Boron trapped by the silicon vacancy in cubic CoSi2 in Fm-3m, no. 225 (B next to 4 Co and 3 Si, including the vacancy's formation, B taken from α-rhombohedral B, removed Si referred to the pure element) was studied in r2SCAN+rVV10 on rescaled r2SCAN geometries (remark: not checked against measurements), where its solution energy without ZPE correction equals 1.83 eV.

Within RPBE on r2SCAN geometries, substitutional K on the Mo site (KMo) in orthorhombic Mo2C in Pbcn, no. 60 (remark: not checked against measurements) is found to have a solution energy of K relative to bulk K and bulk Mo of 6.08 eV.

Within PBEsol on r2SCAN geometries, an additional lanthanum atom in the amorphous Y2Si2O7 matrix (charge +3, Fermi level at mid-gap, mean over cells' lowest sites) (remark: not checked against measurements; a learned potential made the glass) is found to have a solution energy relative to bulk La of -4.01 eV and a solution energy relative to a free La atom of -8.75 eV.

Within rev-vdW-DF2 on r2SCAN+rVV10 geometries, one NH3 molecule in borosilicate glass with four B to 15 Si (modelled as Si30B8O72) (at one cell's lowest site, centred 2.08 Å from the nearest atom of the undisturbed glass, closest contact N to B 1.64 Å) (remark: not checked against measurements; the glass is a bond-switching model) is found to have a dissolution energy (referenced to the free gas, negative if favorable) of -1.20 eV.

Within PBEsol on rescaled r2SCAN geometries, B trapped at a vacancy of Si in NbSi2 in P6222 (B next to 7 Si and 5 Nb, including the vacancy's formation, B taken from B2H6 with release of H2, removed Si referred to the pure element) (remark: not checked against measurements) is found to have a solution energy without ZPE correction of 1.84 eV and a heat of solution with the ZPE correction calculated in r2SCAN of 1.46 eV.

Sulfur trapped by the silicon vacancy in orthorhombic Ni2Si in Pnma, no. 62 (S next to 9 Ni, including the vacancy's formation, S taken from H2S with release of H2, removed Si referred to the pure element) was studied in RPBE on rescaled r2SCAN geometries (remark: not checked against measurements), where its solution energy without ZPE correction equals 2.28 eV and its heat of solution with the ZPE correction calculated in r2SCAN equals 2.20 eV.

Within HSE06 on r2SCAN geometries, one excess Pb atom in hydrogenated a-SiN at 20 at.% H (charge 0, mean over cells' lowest sites) (remark: not checked against measurements; the glass is a bond-switching model; the guest binds to a flaw of the glass in some cells) is found to have a solution energy relative to a free Pb atom of -0.95 eV.

Within r2SCAN+rVV10, one Kr atom in amorphous phase of Zr2Al2O7 (at one cell's lowest site, centred 1.96 Å from the nearest atom of the undisturbed glass, closest contact Kr to O 2.68 Å) (remark: not checked against measurements; a learned potential made the glass; bonds of the glass change) is found to have a dissolution energy (referenced to the free gas, negative if favorable) of 1.81 eV and a change in zero-point energy on dissolution of 0.03 eV.

Within PBEsol on r2SCAN geometries, interstitial W in ZrSi2 in Cmcm (remark: not checked against measurements) is found to have a solution energy of W relative to bulk W of 2.20 eV.

an extra V atom in amorphous Ta2N (relaxed from the largest voids, mean over sites) was studied in RPBE on r2SCAN geometries (remark: not checked against measurements; a learned potential made the glass; the glass settled further at some sites), where its solution energy relative to bulk V equals -0.24 eV.

Substitutional Be on the Nb site (BeNb) in hexagonal NbN in P-6m2, no. 187 was studied in r²SCAN (remark: not checked against measurements), where its solution energy of Be relative to bulk Be and bulk Nb equals 3.64 eV.

Substitutional Mo (MoAu) in cubic Au in Fm-3m, no. 225 was studied in RPBE on r2SCAN geometries (remark: not checked against measurements), where its solution energy of Mo relative to bulk Mo equals 1.40 eV.

an extra Zr atom in amorphous Pd80Si20 (relaxed from the largest voids, mean over sites) was studied in RPBE on r2SCAN geometries (remark: not checked against measurements; a learned potential made the glass), where its solution energy relative to bulk Zr equals -1.37 eV.

Chlorine trapped by the hafnium vacancy in cubic HfC in Fm-3m, no. 225 (Cl next to 5 Hf and 5 C, host C displaced off the lattice sites, including the vacancy's formation, Cl taken from Cl2 gas, removed Hf referred to the pure element) was studied in r²SCAN (remark: not checked against measurements), where its solution energy without ZPE correction equals 6.98 eV and its zero-point-corrected energy of solution ΔE_sol equals 7.02 eV.

Interstitial H in CoSi in P213 (most stable site, H next to 3 Co and 3 Si, H taken from H2 gas) was studied in RPBE on rescaled r2SCAN geometries (remark: not checked against measurements), where its solution energy without ZPE correction equals 0.94 eV and its heat of solution with the ZPE correction calculated in r2SCAN equals 1.02 eV.

Within DD-PBE0 on r2SCAN geometries, an extra Co atom in amorphous SiO2 with one OH group to six Si (charge 0, mean over cells' lowest sites) (remark: not checked against measurements; the glass is a bond-switching model) is found to have a solution energy relative to a free Co atom of -1.82 eV.

Within r2SCAN+rVV10, one Xe atom in amorphous SiO2 of ordinary density, built by bond switching (at one cell's lowest site, centred 3.2 Å from the nearest atom of the undisturbed glass, closest contact Xe to O 3.27 Å) (remark: not checked against measurements; the glass is a bond-switching model) is found to have a dissolution energy (referenced to the free gas, negative if favorable) of -0.27 eV and a change in zero-point energy on dissolution of 0.01 eV.

Ti on Os's site in Os in P63/mmc was studied in r²SCAN (remark: not checked against measurements), where its solution energy of Ti relative to bulk Ti equals -1.18 eV.

Substitutional Si on the Ti site (SiTi) in cubic RuTi in Pm-3m, no. 221 was studied in PBEsol on r2SCAN geometries (remark: not checked against measurements), where its solution energy of Si relative to bulk Si and bulk Ti equals -0.40 eV.

Y_i in a-SiBCN:H (8% H) (charge +1, Fermi level at mid-gap, mean over cells' lowest sites) was studied in DD-PBE0 on r2SCAN geometries (remark: not checked against measurements; the glass is a bond-switching model; the guest binds to a flaw of the glass in some cells; the glass settled further in some cells), where its solution energy relative to a free Y atom equals -7.68 eV.

A S interstitial defect (S_i) in tetragonal RuO2 in P42/mnm, no. 136 (most stable site, S next to 3 O, host Ru displaced off the lattice sites, S taken from H2S with release of H2) was studied in r2SCAN+rVV10 on rescaled r2SCAN geometries (remark: not checked against measurements; run without spin, though r2SCAN would give the crystal moments), where its solution energy without ZPE correction equals 3.57 eV and its heat of solution with the ZPE correction calculated in r2SCAN equals 3.55 eV.

an additional platinum atom in the amorphous TaB2 matrix (relaxed from the largest voids, mean over sites) was studied in RPBE on r2SCAN geometries (remark: not checked against measurements; a learned potential made the glass), where its solution energy relative to bulk Pt equals 0.46 eV.

Y on Al's site in Ni2Al3 in P-3m1 (the lowest of the inequivalent sites) was studied in PBEsol on r2SCAN geometries (remark: not checked against measurements), where its solution energy of Y relative to bulk Y and bulk Al equals 1.65 eV.

Substitutional vanadium on the Mo site in hexagonal MoC in P-6m2, no. 187 was studied in optB86b-vdW on r2SCAN geometries (remark: not checked against measurements), where its solution energy of V relative to bulk V and bulk Mo equals 0.08 eV.

Interstitial V in Ni3Si in Pm-3m was studied in PBEsol on r2SCAN geometries (remark: not checked against measurements; it pushes an atom of Ni off its site), where its solution energy of V relative to bulk V equals 4.06 eV.

Within r2SCAN+rVV10 on rescaled r2SCAN geometries, phosphorus trapped by the vanadium vacancy in hexagonal VSi2 in P6222, no. 180 (P next to 8 Si and 4 V, one Si atom moved from its own site to a site of V, including the vacancy's formation, P taken from PH3 with release of H2, removed V referred to the pure element) (remark: not checked against measurements) is found to have a solution energy without ZPE correction of 4.23 eV and a heat of solution with the ZPE correction calculated in r2SCAN of 4.05 eV.

Within optB86b-vdW on r2SCAN geometries, substitutional Sb on the Si site (SbSi) in hexagonal Ti3SiC2 in P63/mmc, no. 194 (remark: not checked against measurements) is found to have a solution energy of Sb relative to bulk Sb and bulk Si of 0.39 eV.

Within r2SCAN+rVV10 on r2SCAN geometries, normal-density amorphous SiO2 prepared by bond switching with a single W interstitial (charge 0, mean over cells' lowest sites) (remark: not checked against measurements; the glass is a bond-switching model) is found to have a solution energy relative to bulk W of 5.75 eV and a solution energy relative to a free W atom of -2.60 eV.

an additional rhodium atom in the amorphous Zn2SiO4 matrix (charge -1, Fermi level at mid-gap, mean over cells' lowest sites) was studied in r²SCAN (remark: not checked against measurements; a learned potential made the glass; the glass settled further in some cells), where its solution energy relative to bulk Rh equals 3.51 eV and its solution energy relative to a free Rh atom equals -1.89 eV.

an additional tantalum atom in the amorphous Ti38B25N37 matrix (relaxed from the largest voids, mean over sites) was studied in r²SCAN (remark: not checked against measurements; a learned potential made the glass; the glass settled further at some sites), where its solution energy relative to bulk Ta equals -0.21 eV.

Substitutional Sc on the Si site (ScSi) in orthorhombic NiSi in Pnma, no. 62 (rich limits set by the pure elements or spontaneous vacancies, ignoring other compounds) was studied in r²SCAN (remark: not checked against measurements), where its heat of solution of bulk scandium at the Ni-rich limit equals -0.85 eV and its heat of solution of bulk scandium at the Si-rich limit equals 0.09 eV.

Interstitial W in ZrC in Fm-3m was studied in PBEsol on r2SCAN geometries (remark: not checked against measurements), where its solution energy of W relative to bulk W equals 8.96 eV.